First-principles data

Q: What does r2SCAN molecular dynamics give for the recoil ejection of Zn from the surface of rearranged form of fluorinated wurtzite ZnO(10-10), with F (Zn kicked along the outward surface normal, bonded by 4 Zn-F and 1 Zn-O bonds, 1.34 Å beneath the topmost atom, 1.34 nm² supercell, T = 0 K) (remark: not checked against measurements; may be off, as the trajectory didn't conserve energy well)?
A: The estimated kinetic energy of outward center-of-mass motion of escaped ZnF₂ for a recoil of 4.854 eV is 0.05 eV.